Simulation summary

PdIn2 (space group Fm-3m) was studied in GGA-PBEsol, where its bulk modulus equals 91 GPa.
Within r²SCAN, MgGeP2 (space group P-4m2) (-0.5% uniaxial strain along [100]) is found to have a lowest optical phonon at the zone centre (negative if imaginary) of 106.0 cm⁻¹.